Crystal & Method & Remark & Result \\
\hline
SiCl$_{2}$I_ads → SiCl$_{2}$_ads + I_ads on silicon-terminated tetragonal MoSi$_{2}$(112) & rev-vdW-DF2 & - & Si-I distance in the transition state (breaking bond) 3.05 Å; magnitude of the transition state's imaginary frequency (rigid slab) 11 cm-1; net Bader charge on the adsorbate in the transition state -0.50 e; zero-point correction to the forward barrier -0.02 eV \\
SiCl$_{2}$I(a) → SiCl$_{2}$(a) + I(a) on NiSi(111)-Ni/Si & rev-vdW-DF2 & - & Si-I distance in the transition state (breaking bond) 3.33 Å; magnitude of the transition state's imaginary frequency (rigid slab) 73 cm-1; net Bader charge on the adsorbate in the transition state -0.24 e; zero-point correction to the forward barrier -0.01 eV \\
cleavage of iodine from surface-bound SiBr$_{2}$I, with SiBr$_{2}$ and I both staying adsorbed, on NbSi$_{2}$(10-12) terminated by silicon & rev-vdW-DF2 & - & Si-I distance in the transition state (breaking bond) 3.29 Å; magnitude of the transition state's imaginary frequency (rigid slab) 42 cm-1; net Bader charge on the adsorbate in the transition state -0.53 e; zero-point correction to the forward barrier -0.01 eV \\
elementary step SiI* + H* → HI* + Si* on NiSi$_{2}$(111) with Si termination & rev-vdW-DF2 & - & Si-I distance in the transition state (breaking bond) 3.47 Å; I-H distance in the transition state (forming bond) 1.94 Å; magnitude of the transition state's imaginary frequency (rigid slab) 62 cm-1; net Bader charge on the adsorbate in the transition state -0.20 e; zero-point correction to the forward barrier -0.10 eV \\
elementary step SiI$_{3}$N(C(CH$_{3}$)(NCH$_{3}$))(CH$_{3}$)* → SiI$_{2}$N(C(CH$_{3}$)(NCH$_{3}$))(CH$_{3}$)* + I* on CoSi(100) with mixed Co/Si termination & rev-vdW-DF2 & the saddle is mainly another motion than the bond's breaking & Si-I distance in the transition state (breaking bond) 2.55 Å; magnitude of the transition state's imaginary frequency (rigid slab) 32 cm-1; net Bader charge on the adsorbate in the transition state -0.15 e; zero-point correction to the forward barrier 0.00 eV \\
the reaction SiI3CH2CHCH2* → SiI2CH2CHCH2* + I* on Ni-terminated δ-Ni2Si(100) (axes b < a < c) & rev-vdW-DF2 & - & Si-I distance in the transition state (breaking bond) 2.64 Å; magnitude of the transition state's imaginary frequency (rigid slab) 63 cm-1; net Bader charge on the adsorbate in the transition state -0.16 e; zero-point correction to the forward barrier -0.02 eV \\